Computed values

Compound  Symmetry  System  Theory  Result
IrRu₂O₆  P3̄m1  (101̄0) slab, 11.9 Å slab  DFT-LDA  electron work function 5.88 eV
PdK₂Se₂  Cmc2₁  -  r²SCAN+SOC  mean atomic volume 27.9 Å^3/atom
PdPt₆Mg  Fm3̄m  Pt_Pd⁰, 32 atoms/cell  r2SCAN meta-GGA  N(E) within ~0.4 eV of EF 0.936 states/eV per atom
AlGaIr₂Ca₂  C2/c  (001) slab, 6.2 Å slab  r2SCAN meta-GGA  N(E) within ~0.2 eV of EF 0.480 states/eV per atom